First-principles data

4H-SiC [P63mc], Li on C's site, 4H polytype, quasi-cubic (k) C site, charge +3, Li relaxed off the site, like an interstitial beside a vacancy; r2SCAN; Li···Si contact distance for the 3rd to 5th closest of the Si atoms adjacent to Li or to its site before relaxation 2.36 Å; Li–Si stretching force constant for the 3rd to 5th nearest Si among the neighbors of Li and of its initial site 3.6 eV/Å²; interatomic distance between Li and the 6th nearest of the silicon atoms neighboring it or its starting position 2.39 Å; longitudinal spring constant between lithium and its 6th nearest silicon atom among the neighbors of its relaxed and initial positions 3.2 eV/Å²; interatomic distance between Li and the 7th nearest of the silicon atoms neighboring it or its starting position 3.69 Å; longitudinal spring constant between lithium and its 7th nearest silicon atom among the neighbors of its relaxed and initial positions -0.1 eV/Å²